Computed values

one N atom replacing one O atom in a-InGaZnO4, O site, original bond lengths Ga–O 1.85 Å, Zn–O 2.05 Å, In–O 2.16 and 2.55 Å by r2SCAN meta-GGA (remark: a learned potential made the glass; not checked against measurements, and a related check on crystals missed; one site in one model) => reaction energy for filling the oxygen vacancy with ½N2 (charge state 0 → -1, Fermi level at the CBM, negative if favorable) 0.06 eV, reaction energy for filling the oxygen vacancy with ½N2 (charge state +2 → -1, Fermi level at the CBM, negative if favorable) 0.55 eV